{"compound": "OH-terminated amorphous Al2O3 (7.2 OH nm⁻²)", "system": "full inhibitor layer of acetic acid (bound by AcOH + OH* → C2H3O2* + H2O), lateral cell area 1.11 nm², 5.4 molecules per square nanometre", "method": "rev-vdW-DF2//r²SCAN+rVV10", "remark": "r2SCAN+rVV10 missed its lab check on layers' densities and losses; one patch of a glass that a learned potential made; the full layer is unfavourable at 200 °C and 100 Pa; the slab has a lower form", "mean energy of reaction per molecule [eV]": -0.29, "reaction energy for reinstating the most weakly bound molecule in the layer [eV]": 0.11}
{"compound": "pristine W(110)", "system": "full inhibitor layer of imidazole (bound by imidazole → C3H3N2* + ½ H2), lateral cell area 1.48 nm², 6.1 molecules per square nanometre", "method": "rev-vdW-DF2//r²SCAN+rVV10", "remark": "r2SCAN+rVV10 missed its lab check on layers' densities and losses", "mean energy of reaction per molecule [eV]": -1.62, "reaction energy for reinstating the most weakly bound molecule in the layer [eV]": -1.23}
{"compound": "bare TiN(100)", "system": "full inhibitor layer of benzenethiol (bound by PhSH → C6H5S* + ½ H2), 1.78 nm² cell, 2.8 molecules per nm²", "method": "r²SCAN+rVV10", "remark": "this method missed its lab check on layers' densities and losses", "mean energy of reaction per molecule [eV]": -1.97, "reaction energy for reinstating the most weakly bound molecule in the layer [eV]": -1.46}
{"compound": "pristine Cu(111)", "system": "full inhibitor layer of butanoic acid (bound by nPrCOOH → C4H7O2* + ½ H2), lateral cell area 1.48 nm², 6.1 molecules per square nanometre", "method": "RPBE//r²SCAN+rVV10", "remark": "r2SCAN+rVV10 missed its lab check on layers' densities and losses", "mean energy of reaction per molecule [eV]": 0.77, "reaction energy for reinstating the most weakly bound molecule in the layer [eV]": 1.98}